PET-MAD-S 1.6 (machine-learned potential) run on K2WO4 (Fd-3m) finished: compression modulus = 44 GPa
SevenNet-l3i5 (machine-learned potential) run on SrAgIn2Ge (I4mm) finished: compression modulus = 45 GPa